Hf5Ta2C7 (hafnium tantalum carbide) (P-1), neutral interstitial B atom (B_i), 28-atom simulation cell; v2-sregTM; near-Fermi-level density of states (DOS, window half-width ≈ 0.4 eV): 0.226 states/eV per atom
Mg-Ni-In compound MgNi2In (P63/mmc); r2SCAN meta-GGA; formation energy: -0.2 eV atom⁻¹
Au-Cu-In compound AuCu6In2 (C2/m); DFT-LDA; V/N: 14 Å³/atom
YFBr2 (Immm), freestanding sheet, 1 layer thick; HSEsol; ionization energy: 8.3 eV
La-Ru-In compound La3RuIn, slab model of the (10-10) surface, ca. 13 Å thick, in the ordered crystal's own setting, outermost La sites occupied by Lu; DFT (PBEsol); avg. NN distance rNN: 2.868 angstrom; distance between the outermost atomic planes: 10.84 angstrom; minimum distance d_min from a substitution site to any atom in the rest of the slab: 2.587 angstrom
GeC2Sn3Si2 (P1); TPSSh (remark: doubtful: it includes the strain energy of another functional's geometry); energy of mixing ΔE_mix (reference states: Ge3Sn3Si2 and C3Sn3Si2, both in space group Cm): 26.41 meV per atom
Sc-V-Fe compound ScVFe2 (P4/mmm), (110) surface plane, d_slab = 6.2 Å; PBEsol+SOC (remark: doubtful); near-Fermi-level density of states (DOS, window half-width ≈ 0.2 eV): 1.205 states/eV per atom; highest spin moment of any atom: 1.661 Bohr magnetons; maximum absolute site-resolved orbital moment m_orb: 0.071 Bohr magnetons
Y-Pb compound YPb3 (Pm-3m); revTPSS (remark: doubtful); near-Fermi-level density of states (DOS, window half-width ≈ 0.4 eV): 0.519 states/eV per atom
Ca-La-Au compound Ca3LaAu4 (Im-3m), neutral interstitial Ca (Ca_i), 32-atom simulation cell; r2SCAN-L; near-Fermi-level density of states (DOS, window half-width ≈ 0.4 eV): 0.672 states/eV per atom
Sr2AlGeAs (P21/m), (010) surface plane, d_slab = 12.8 Å; HISS; E_vac − E_CBM: 2.7 eV
AlInGa2PSb3 (Pm), Zn at the Ga position (ZnGa) (next to 2 P and 2 Sb), site fraction 1/8; r2SCAN meta-GGA; theoretical HOMO-LUMO energy gap ΔEHL: 0.000 eV
Mg4Pt2Ga3 (C2/m), (110) surface, 8.1 Å film; DFT (PBEsol); work function: 3.8 eV
Nb2PdSi2 (niobium palladium silicide) (P4/mbm); DFT (PBEsol); formation energy: -0.7 eV atom⁻¹
Mo2Ir3Rh3 (P-6m2), Pt substituting for Ir, 1 in 9; PET-OMat-S (machine-learned potential); substitution energy E_sub: 0.2 eV
Rb2AgCl7 (rubidium silver chloride) (C2/m), neutral Ag vacancy (VAg), relative to the pure elements, supercell of 40 atoms; HSE06 hybrid DFT (remark: doubtful: it includes the strain energy of another functional's geometry); E_form: 2.3 eV
Mg-Au-Zn compound MgAu6Zn5 (C2/m), neutral Zn vacancy (VZn) (site 1 of 3), 24-atom simulation cell; r2SCAN+SOC (remark: doubtful); near-Fermi-level density of states (DOS, window half-width ≈ 0.4 eV): 0.240 states/eV per atom